DFT results

rev-vdW-DF2 predicts that the (11-21) surface plane of trigonal Ni2Al3 intermetallic [P-3m1] (outer planes as cut: Ni/Al/Al/Ni at depths of 0.0/0.4/0.9/1.3 Å, axes: 4.0 × 4.0 × 4.9 Å) (remark: not checked against measurements) has a surface energy σ (at mid-range chemical potentials) of 2.26 J/m², a surface energy σ (Al-poor limit) of 2.22 J/m² and a surface energy σ (Al-rich limit) of 2.31 J/m².
r2SCAN on r2SCAN+rVV10 geometries predicts that a free-standing (110) slab of polar orthorhombic (Pca21) Hf0.5Zr0.5O2 with 8 cation layers (polar c axis, layer-by-layer Hf/Zr ordering, 1 adsorbed HF per face per 37 Å² surface unit cell) (remark: not checked against measurements) has a surface energy σ (mean of both faces, relative to the crystal and free HF at 0 K) of 0.51 J/m², an E_rel w.r.t. monoclinic P21/c bulk and HF(g) at 0 K of 201.9 meV per cation, an energy of the parent bulk crystal relative to the bulk monoclinic (P21/c) phase of 55.3 meV per cation and a binding energy per adsorbed HF relative to the pristine film (negative for favorable binding) of -2.785 eV.
HSE06 on r2SCAN+rVV10 geometries gives a free-standing (100) slab of tetragonal (P42/nmc) ZrO2 with 8 cation layers (clean surfaces, biaxial strain ε = +1.5%, indices of the 3.6 × 3.6 × 5.2 Å bulk cell) (remark: not checked against measurements; it may have no barrier to the lower form; only metastable) a surface energy σ (mean of both faces, relative to the equally strained crystal) of 1.59 J/m², an energy difference ΔE relative to the undeformed monoclinic (P21/c) bulk crystal of 589.9 meV per cation and a vacuum-level difference ΔE_vac between the two sides (absolute value) of 0.00 eV.
r2SCAN+rVV10 gives an antipolar o-HfO2 (010) film (Pbca, freestanding, 6 cation layers thick) (indices in the a, b, c = 10.0, 5.2, 5.0 Å setting, adsorbate-free) (remark: not checked against measurements) a surface energy σ (mean of both faces) of 2.23 J/m², an E − E(bulk monoclinic P21/c) of 606.9 meV per cation, an energy of the parent bulk crystal relative to the bulk monoclinic (P21/c) phase of 24.0 meV per cation and a vacuum-level difference ΔE_vac between the two sides (absolute value) of 0.00 eV.